{"formula": "O_i in low-density a-InGaZnO4 (ρ = 4.75 g/cm³)", "case": "at a site where it rests at charge 0 as a peroxide ion, with O bonded to Ga at 1.89 Å, In at 2.15 Å, and O bonded to Zn at 2.05 Å, In at 2.22 Å", "xc": "r2SCAN meta-GGA", "remark": "a learned potential made the glass; not checked against measurements, and a related check on crystals missed; a single hole may be bound too weakly; one site in one model; includes a lasting rearrangement of the glass; a lower form of another sort isn't counted", "effective correlation energy U [eV]": -0.46}